shorted metal-ferroelectric-metal structure of Pca2_1 ZrO2(001) with W(110) as top and bottom electrodes, 8 cation planes thick, bcc W strained to fit the film, abrupt single-domain model, polarization counted from cubic fluorite, with 1 O removed for each outermost cation at its top interface, polarized toward the top interface
functional: r2SCAN+rVV10
remark: not checked against measurements
out-of-plane polarization in the film's middle as a share of the bulk's: 75 %

shorted metal-ferroelectric-metal structure of Pca2_1 Hf0.5Zr0.5O2(001) with W(110) as top and bottom electrodes, 8 cation planes thick, ordered, bcc W electrode strained to the film, abrupt single-domain, cubic fluorite reference for P, outermost cation plane at the top interface fully replaced by V, 1/2 O excess per outermost cation there, P oriented away from the top interface
functional: r2SCAN+rVV10
remark: not checked against measurements
out-of-plane polarization in the film's middle as a share of the bulk's: 100 %